We ran r2SCAN meta-GGA on Sc3Mg2Tc (Cmmm) and found that its net magnetic moment is 0.0 μB per atom.
We ran r2SCAN meta-GGA on KWSbO6 (Ima2) and found that its net magnetic moment is 0.0 μB per atom.
When ordered AlAs0.5P0.5 (P-4m2) is calculated with r2SCAN+rVV10, the net magnetic moment is 0.0 μB per atom.
We ran r2SCAN+U on V8O15 (P-1) and found that its net magnetic moment is 0.4 μB per atom.
When Re2N (P63/mmc) is calculated with rev-vdW-DF2, the net magnetic moment is 0.0 μB per atom.
When BaSe3 (barium triselenide) (P-421m) is calculated with vdW-DF-cx, the net magnetic moment is 0.0 μB per atom.
We ran r2SCAN+U on Ba3V4O13 (C2/c) and found that its net magnetic moment is 0.0 μB per atom.
When MnFeAl (P4/nmm) is calculated with r2SCAN+rVV10, the net magnetic moment is 0.0 μB per atom.
We ran r2SCAN+U on ZnCrP2O7 (P-1) (remark: the magnetic order is undecided) and found that its net magnetic moment is 0.4 μB per atom.
We ran r2SCAN+rVV10 on Cs2MgH4 (Pnma) and found that its net magnetic moment is 0.0 μB per atom.
We ran r2SCAN meta-GGA on ErCdGa (P-62m) (remark: 4f moments left out) and found that its net magnetic moment is 0.0 μB per atom.
We ran r2SCAN+rVV10 on Bi2OF4 (C2/c) and found that its net magnetic moment is 0.0 μB per atom.
When Tm2Sc3S6 (C2/m) is calculated with r2SCAN meta-GGA (remark: 4f moments left out), the net magnetic moment is 0.0 μB per atom.
We ran HSE06 hybrid DFT on Sr12Al14O33 (S12A7) (P1) and found that its net magnetic moment is 0.0 μB per atom.
When Na2CoV2O7 (P-421m) is calculated with r2SCAN+U (remark: the magnetic order is undecided), the net magnetic moment is 0.2 μB per atom.
We ran r2SCAN meta-GGA on Sc2Nb3Si3 (Amm2) and found that its net magnetic moment is 0.0 μB per atom.
When W2Ir2PtB5 (Imm2) is calculated with r2SCAN meta-GGA, the net magnetic moment is 0.0 μB per atom.
We ran r2SCAN meta-GGA on Mg2Ag (I4/mmm) and found that its net magnetic moment is 0.0 μB per atom.
We ran HSE06 hybrid DFT on cubic germanium(II) telluride (Fm-3m) and found that its net magnetic moment is 0.0 μB per atom.
When AgCd2GaSe4 (Cm) is calculated with r2SCAN+rVV10, the net magnetic moment is 0.0 μB per atom.
When Ba3TaP3O (Pnma) is calculated with r2SCAN+rVV10, the net magnetic moment is 0.0 μB per atom.
When ScTeBr (Pmmn) is calculated with r2SCAN meta-GGA, the net magnetic moment is 0.0 μB per atom.
When In8SbAs7 (F-43m) is calculated with r2SCAN+rVV10, the net magnetic moment is 0.0 μB per atom.
When PdIrO4 (P2/m) is calculated with r2SCAN meta-GGA, the net magnetic moment is 0.0 μB per atom.